Calculations on the dissociation of adsorbed AlH₂Br into adsorbed AlHBr and H on Mo(110) with harmonic transition-state theory on r2SCAN+rVV10//rev-vdW-DF2 (remark: the same calculation in rev-vdW-DF2 missed its lab check on barriers; a bond is so stretched that an adsorbate may be little more than its pieces) yield a log10 of the reverse rate constant in s⁻¹ at 300 °C, per site at unit coverages of 10.4.

With harmonic transition-state theory on RPBE//rev-vdW-DF2, we obtain for the formation of Mo(PF₃)₅* and PF₃* from Mo(PF₃)₆* on (101̄1)-oriented hexagonal MoSi₂ with a terminating Si layer a log10 of the reverse rate constant in s⁻¹ at 300 °C, per site at unit coverages of 6.3 and a log10 of the reaction probability per gas-surface collision at 300 °C of -21.1.

Calculations on the dissociation of adsorbed Zn(C₂H₅)Cl into adsorbed Zn(C₂H₅) and Cl on Ru(0001) with harmonic transition-state theory on r2SCAN+rVV10//rev-vdW-DF2 (remark: the same calculation in rev-vdW-DF2 missed its lab check on barriers; no saddle, as the path falls straight to the products; a reactant or product has no intact minimum) yield a log10 of the reverse rate constant in s⁻¹ at 300 °C, per site at unit coverages of 4.2.

With harmonic transition-state theory on r2SCAN+rVV10//rev-vdW-DF2, we obtain for the dissociation of adsorbed CO₂ into adsorbed CO and O on O-precovered Rh(211) (15.0 O atoms per nm²) (1.07 nm² cell) (remark: the same calculation in rev-vdW-DF2 missed its lab check on clean surfaces' barriers; an adsorbed state may be short-lived; the barrier may be too high, as the path starts above the reactants' lowest state; the layer rearranges into a higher form than its reference, and a lower one may exist; the search may have missed a lower arrangement of the layer; the slab's lower magnetic state isn't used) a log10 of the reverse rate constant in s⁻¹ at 300 °C, per site at unit coverages of 7.8.

With harmonic transition-state theory on rev-vdW-DF2, we obtain for the reaction Cu(acac)2* + H* → Cu(acac)* + Hacac* on Al-terminated θ-CuAl2(001) (Hacac: acetylacetone (enol), acac: acetylacetonate) (remark: this method missed its lab check on barriers; the surface itself rearranges; the barrier may be far too high, as the path may not begin at the reactant's lowest pose) a log10 of the reverse rate constant in s⁻¹ at 300 °C, per site at unit coverages of -8.0.

With harmonic transition-state theory on optB88-vdW//rev-vdW-DF2, we obtain for the TiBr₄(a) → TiBr₃(a) + Br(a) step on the C49-TiSi₂(021) slab terminated by Si (bulk cell with a < c < b) (remark: the same calculation in rev-vdW-DF2 missed its lab check on barriers; the surface itself rearranges; DFT didn't follow the whole path) a log10 of the reverse rate constant in s⁻¹ at 300 °C, per site at unit coverages of 0.6.